At the G0W0@r2SCAN level, Ga₂InTe₃ (C2/m) shows a calculated G0W0 band gap of 1.82 eV.
According to DFT-r2SCAN, L12 PtFe₃ (Pm3̄m) has a calculated electronic band gap of 0.00 eV.